Computed values

crystal; symmetry; system; functional; remark; electron band mass [m0]
cubic carbon diselenide; Pa3̄; at 0.5 GPa; DFT (LDA); -; 1.31
rhombohedral AgI₅In₄; R3̄m; -; LAK; -; 0.43
orthorhombic barium silicide; -; +1.2% biaxial strain in the (100) plane; DFT (r2SCAN); -; 0.42
hexagonal trichloromethane; P6₃; at 8 GPa; r²SCAN+D3(BJ); -; 0.98
triclinic CH₃F₂NOS; P1̄; -; HSE06+D3(BJ); -; 1.01
triclinic C₁₀H₁₀F₂CdN₆O₂; P1̄; -; DFT (LDA); doubtful; 3.33
monoclinic C₆H₄S₄; P2₁/c; -; rVV10; doubtful; 1.49
rhombohedral AuPSr₂; R3m; -; DFT (r2SCAN); -; 0.40
cubic Ag₃HfLiTe₄; P4̄3m; -; DFT (r2SCAN); -; 1.01
C2Cl4N3P; Cmcm; -; HSE06+D3; doubtful; 4.65
trigonal BInN₂; P3m1; -; MGGAC; -; 0.21
cubic Ag₂AlF₆Na; Fm3̄m; at 4.5 GPa; DFT (LDA); -; 0.42